{"formula": "LiCoAs", "sg": "P4/nmm", "xc": "PBEsol", "bulk modulus [GPa]": 71}
{"formula": "Ni2Pt3", "sg": "I4/mmm", "xc": "r2SCAN", "density [g/cm³]": 17.19, "energy above competing phases [meV/atom]": 3, "cohesive energy [eV/atom]": 5.39, "states at Fermi level [per eV per atom]": 0.89}